First-principles data

α-Fe, (0 0 1) surface, d_slab = 8.5 Å
functional: DFT-PBE
γ_surf: 2.53 J m⁻²
expt.: Fe (δ, Im-3m): mean surface energy 1.91 J/m² (at melting point, in argon, zero creep)

LaCoAl4 in Pmma, No. 51, (0 0 1) surface, d_slab = 20.8 Å
functional: DFT-PBE
remark: doubtful: it includes the strain energy of another functional's geometry
γ_surf: 1.08 J m⁻²

ordered Al0.5In0.5N in R-3m, No. 166, (11-20) surface, d_slab = 9.2 Å
functional: DFT-PBE
γ_surf: 1.59 J m⁻²

RuAl2N3 in Pmmn, No. 59, (0 1 0) surface, d_slab = 6.2 Å
functional: DFT-PBE
remark: doubtful: it includes the strain energy of another functional's geometry
γ_surf: 1.09 J m⁻²

orthorhombic NiSi in Pnma, No. 62, (0 0 1) surface, d_slab = 5.5 Å
functional: vdW-DF-C09
remark: doubtful: it includes the strain energy of another functional's geometry
γ_surf: 2.52 J m⁻²

MgMnGe in P4/nmm, (001) surface, 6.4 Å film
functional: DFT-PBEsol
γ_surf: 0.92 J m⁻²

SrCu2N2 in P2/m, No. 10, (1 1 0) surface, d_slab = 7.5 Å
functional: DFT-PBEsol
γ_surf: 0.35 J m⁻²

Ba2AgSb in Fm-3m, No. 225, (1 1 0) surface, d_slab = 11.6 Å
functional: DFT-PBEsol
γ_surf: 0.49 J m⁻²

Ta5As4 in I4/m, No. 87, (1 1 0) surface, d_slab = 6.9 Å
functional: DFT-r2SCAN
remark: doubtful: it includes the strain energy of another functional's geometry
γ_surf: 1.07 J m⁻²

Ru2Ir in P-3m1, No. 164, (0001) surface, d_slab = 19.7 Å
functional: WC
remark: doubtful: it includes the strain energy of another functional's geometry
γ_surf: 3.18 J m⁻²

AgInSe2 in P3m1, (11-20) surface, 6.4 Å film
functional: MACE-MPA-0 (machine-learned potential)
γ_surf: 0.19 J m⁻²

Th2S3-type Ti2O3, (0 0 1) surface, d_slab = 16.4 Å
functional: DFT-PBE
γ_surf: 1.76 J m⁻²

TiGeSi in C2/c, No. 15, (0 0 1) surface, d_slab = 4.4 Å
functional: DFT-PBEsol
remark: doubtful: it includes the strain energy of another functional's geometry
γ_surf: 1.77 J m⁻²

Co2GeSi in P21, (100) surface, 4.5 Å film
functional: DFT-PBEsol
γ_surf: 1.72 J m⁻²

Ni2InSb in Pmn2_1, No. 31, (1 0 0) surface, d_slab = 3.8 Å
functional: DFT-PBE
γ_surf: 0.98 J m⁻²

Sc2O3 in P-3m1, No. 164, (0001) surface, d_slab = 16.7 Å
functional: DFT-PBEsol
γ_surf: 0.61 J m⁻²